Crystal & Space group & System & Functional & Result \\
\hline
zinc-blende indium(III) phosphide & F-43m & neutral Cu_i, 32-atom supercell & r2SCAN meta-GGA & largest atomic shift in the host crystal 0.067 Å \\
rock-salt LaP & Fm-3m & (001) surface, 18.1 Å film & GGA-PBE & theoretical energy band gap 0.00 eV \\